Simulation summary

crystal	symmetry	method	ħω_p [eV]	√⟨v_F²⟩ [×10⁵ m/s]	λ × ρ0 [×10⁻¹⁶ Ω m²]
Ca3LaAu4	Im-3m	r2SCAN	5.35	6.28	11.4